Simulation summary

## Na3PaPu3Se8 [R-3m]
r2SCAN+rVV10 results
effective density of valence states at 300 K: 5e+20 per cm³
distance to the next valence band of its spin: 0.60 eV
distance to the valence top of the other spin: 1.86 eV